First-principles data

Compound	Space group	Method	Magnetic moment per atom [μ_B/atom]
MnPt15Zn4	P4/mmm, no. 123	r2SCAN meta-GGA	0.21
KTlNiCl6	P-31c	r²SCAN+U+rVV10	0.22
La2NiIr4Sn3	P-4m2, no. 115	r2SCAN meta-GGA	0.00
BaGdAgPo3	Cmcm	r²SCAN+rVV10	0.00
CsLi6IrO6	R-3m, no. 166	r2SCAN meta-GGA	0.00
Y2AlGe	Amm2, no. 38	r2SCAN meta-GGA	0.00
MnPaCl6	P-31m, no. 162	r²SCAN+U+rVV10	0.50
PuTiI4	C2/m	r²SCAN+U+rVV10	1.33
K3Ti8O17	Cm, no. 8	r²SCAN+U	0.04
NiPt2O2(AsO4)	C2/c, no. 15	r²SCAN+U	0.00
Ba2CaCu2MoO8	P4/mmm, no. 123	r²SCAN+U	0.00
Ba4ZnPu3O12	P-1, no. 2	r2SCAN meta-GGA	0.00
K2TlNpTe4	P2/m, no. 10	r²SCAN+rVV10	0.00
K4Ce3PuSe8	R-3m	r²SCAN+rVV10	0.00
BaCrP2O7	P-1, no. 2	r²SCAN+U	0.00
L21 Co2VSi	-	r2SCAN meta-GGA	0.75